Calculated properties

Crystal	Symmetry	Case	Theory	Surface energy [J/m²]
Ga3Cu3Te4Se2	C2	(40-1) slab	r²SCAN+rVV10	0.56
RuNb4Ta4	I4/mmm	(631) slab	r²SCAN	2.83